Simulation summary

| formula | functional | remark | 0 K dissociation energy [eV] |
|---|---|---|---|
| gas-phase dissociation Ta(NtBu)F2⁺ → TaF2⁺ + NtBu | ωB97M-V//ωB97X-D3(BJ) | not checked against measurements | 6.04 |
| WFCl$_{3}$⁺ → F⁺ + WCl$_{3}$ in the gas phase | ωB97M-V//ωB97X-D3(BJ) | not checked against measurements | 14.19 |